Calculated properties

rutile SnO<sub>2</sub> in P4<sub>2</sub>/mnm, Li<sub>i</sub> defect, charge +1, no free-carrier scattering, averaged over directions; HSE06 (partly with r²SCAN force constants) + T-matrix and Boltzmann transport (remark: the same calculation in r2SCAN missed its lab check on dopants that give free carriers; the defect's scattering is probably a little low); lattice contribution to the thermal conductivity at 300 K with 1 × 10¹⁷ defects per cm³: 47.7 W/m·K; k<sub>L</sub> (300 K, defect conc. 1e18 cm⁻³): 47.6 W/m·K; k<sub>L</sub> (300 K, defect conc. 1e19 cm⁻³): 46.8 W/m·K; κ<sub>L</sub> at 300 K with 1 × 10²⁰ defects/cm³: 40.6 W/m·K; κ<sub>L</sub> at 300 K with 1 × 10²¹ defects/cm³: 23.9 W/m·K
ZrSiO4 in I41/amd, vacancy of O next to a vacancy of O, charge -1, spin 1/2, about C2 symmetry, nucleus: Zr with 6 O at 2.23 to 2.32 Å, with the most spin; PBEsol on HSE06 geometries (remark: hardly checked against measurements for such a metal; this charge is never the stable one; the orbital term is left out, and may be large; the isotropic part lacks core polarization); anisotropic component (A∥ − A<sub>iso</sub>)/2 of the ⁹¹Zr hyperfine tensor: 18.9 MHz
wurtzite-type Al<sub>0.67</sub>Sc<sub>0.33</sub>N with zinc substituted on 2.08% and silicon on 2.08% of the cation sites, stress-free, one quasi-random Al30Sc16SiZnN48 cell, uniform polarization reversal through the layered hexagonal structure; r2SCAN (remark: the same calculation in r2SCAN+rVV10 missed its lab check; real films switch at far lower fields); intrinsic switching field from the maximum slope of the energy path, forward: 13.7 MV/cm; intrinsic coercive field from max. dE/dP along the path, backward switching: 13.1 MV/cm
I-precovered Mo(110) (5.3 I per nm²) with adsorbed Zn(C<sub>2</sub>H<sub>5</sub>)<sub>2</sub>, 1.12 nm² cell; RPBE//rev-vdW-DF2 (remark: the same calculation in rev-vdW-DF2 missed its lab check on clean surfaces; an adsorbed state may be short-lived; it may split as it lands); E<sub>ads</sub> − E<sub>ads</sub>(clean surface), positive if weaker: 1.40 eV
the gas-phase ligand exchange ScBr3 + TiCl4 → ScBr2Cl + TiBrCl3; ωB97X-D3(BJ); entropy change of the reaction at 298 K and 1 bar: 21.4 J/(mol K); change in zero-point energy on reaction: -0.2 kJ mol⁻¹
amorphous In-Ga oxide (In:Ga = 3:1), O atom (bonded to 4 In; 2.82 Å from the defect) at an O vacancy holding two H (charge +2; as one H on metal and a hydroxyl; the missing O was bonded to 4 In; nearest metals In at 2.2 Å, In at 2.2 Å, In at 2.2 Å, In at 2.7 Å and In at 3.8 Å); r2SCAN (remark: not checked against measurements; a learned potential made the glass; without the cell's charged background, about 0.2 eV higher per unit of positive charge; with the core hole its sign may differ); ΔE<sub>B</sub>(O 1s, initial state) with respect to the pristine-film O average: 0.46 eV; initial-state oxygen 1s core-electron binding energy minus that of the same atom without the defect: 0.33 eV
indium and yttrium co-doped zinc blende AlN, 16.7 at.% In and 16.7 at.% Y on the cation sublattice, stress-free, one quasi-random Al32In8Y8N48 cell; PBEsol (remark: not checked against measurements); E − E<sub>wz</sub>: 44.5 meV per formula unit
amorphous In-Zn oxide (In:Zn = 2:1), Zn atom (bonded to 4 O; 3.97 Å from the defect) at interstitial H (charge +1; as a hydroxyl; nearest metals Zn at 2.5 Å, In at 2.6 Å, In at 2.6 Å, Zn at 2.7 Å and In at 2.8 Å); r2SCAN (remark: such values missed their lab check; a learned potential made the glass); ⁶⁷Zn C_Q: 18.3 MHz; EFG tensor asymmetry: 0.16